BaCu₂InS₄ in I4̄2m / N12 / enthalpy of formation -0.69 eV/atom
Hf₂ZrRhAu₂Al₃ in Amm2, neutral hafnium antisite on the aluminum site (site 2 of 2), vs. pure elements, 36 atoms/cell / DFT (PBEsol) / energy of formation 1.28 eV
ZrCrGe in P31m / rev-vdW-DF2 / density of electronic states g(E) within roughly 0.4 eV on either side of the Fermi level 0.667 states/eV per atom / spin polarization P close to the Fermi level 2.67 % / largest local magnetic moment (spin contribution) 1.966 Bohr magnetons
(001) KInGe₂O₆ surface in C2/c, 10.9 Å thin film / DFT (PBEsol) / ionisation energy 6.01 eV